Simulation summary

cubic potassium nickel chloride (K<sub>2</sub>NiCl<sub>6</sub>) (Fm-3m, cubic) by r2SCAN+U+rVV10 → distance to the convex hull 72 meV/atom, ρ<sub>calc</sub> 2.75 g cm⁻³
rhombohedral V<sub>6</sub>Zn intermetallic (R-3, rhombohedral) by DFT (r2SCAN) → density of states at the Fermi level 1.00 per eV per atom